{"formula": "gaseous AlBr", "case": "name: aluminium monobromide", "xc": "ωB97X-D3(BJ)", "net Hirshfeld charge on the Al atom [e]": 0.24, "net Hirshfeld charge on the Br atom [e]": -0.24}
{"formula": "gaseous AlCl(NHtBu)", "case": "name: (tert-butylamido)chloroaluminium", "xc": "ωB97X-D3(BJ)", "net Hirshfeld charge on the Al atom [e]": 0.38, "net Hirshfeld charge on the Cl atom [e]": -0.24, "Hirshfeld charge on the tert-butylamido ligand [e]": -0.14, "Hirshfeld ρs(Al)": 0.80, "Hirshfeld ρs(Cl)": 0.09, "Hirshfeld spin population on the tert-butylamido ligand": 0.11}
{"formula": "gaseous AlMe(NCO)⁻", "case": "singlet, anion of: (isocyanato)(methyl)aluminium", "xc": "ωB97X-D3(BJ)", "net Hirshfeld charge on the Al atom [e]": -0.09, "Hirshfeld charge of the methyl ligand [e]": -0.37, "Hirshfeld charge on the isocyanato ligand [e]": -0.54}
{"formula": "gaseous Al(NH2)2", "case": "name: diamidoaluminium", "xc": "ωB97X-D3(BJ)", "net Hirshfeld charge on the Al atom [e]": 0.40, "Hirshfeld charge per amido ligand [e]": -0.20, "Hirshfeld ρs(Al)": 0.85, "spin population on each amido ligand from Hirshfeld analysis": 0.07}